formula & symmetry & theory & result \\
\hline
trigonal B₉CuIN₉ & P3, #143 & r2SCAN+rVV10 & density 3.10 g/cm³; energy above competing phases 19 meV/atom; cohesive energy 6.54 eV/atom \\
NaNi2P2 & P4/mmm & r2SCAN+rVV10 & formation energy -0.48 eV/atom \\